Nb₂Cd₃Sb₃P (R3m) by DFT (PBEsol) (remark: doubtful: the cell and its end members may not have kept one structure) => alloy formation enthalpy from the P4̄3m parent compounds Nb₂Cd₃P₄ and Nb₂Cd₃Sb₄ -27.01 meV per atom